Crystal  Symmetry  System  Method  Mean atomic volume [Å^3/atom]
ZnPtS2  P42/mmc  -  r2SCAN  19.2
LaO  P4/nmm, No. 129  -  vdW-DF3-opt2  26.1
CaPdN  P4₂/mmc, No. 131  -  r2SCAN  16.6
CsTh₂S₆  Imm2, No. 44  -  r²SCAN+rVV10  27.1
ZnTiN₂  P4̄m2, No. 115  -  r2SCAN  11.9
Li2CaGa2  I4/mmm  -  PBE  21.0
ThCoH₄  P2₁/m, No. 11  spin polarization neglected  r2SCAN  9.2
LiN  Immm, No. 71  -  r2SCAN  9.0
SrIrAs  P2₁3, No. 198  -  r²SCAN+rVV10  23.1
NbMoSi4  P4/mmm  -  r²SCAN+rVV10  13.9
TiBi  P4/nmm, No. 129  -  r2SCAN  25.2
Na₃SbF₂  P3̄m1, No. 164  -  r2SCAN  16.7
Li2NiSn2  I4/mmm  -  r2SCAN  16.8
ZrCl3  C2/m  -  r²SCAN+rVV10  25.5
Au2AgAl  Fm-3m  -  r2SCAN  16.7
CsNaBe2Cl6  P1  -  r²SCAN+rVV10  25.3
Na₆H₂TeS  Fm3̄m, No. 225  -  r²SCAN+rVV10  18.8
VRu₃C  Pm3̄m, No. 221  -  r2SCAN  12.6
LiPtSn  F4̄3m, No. 216  -  r2SCAN  19.5
Li2PdPt  Pnnm  -  r²SCAN+rVV10  13.4
Na₂(NO₃)Cl  Pnma, No. 62  -  r²SCAN+rVV10  14.8
PdTh2Te6  C2/m  -  r²SCAN+rVV10  32.3
LaLuS₃  Pnma, No. 62  -  r2SCAN  24.4
SrMgIn₈  P4/m, No. 83  -  r2SCAN  26.6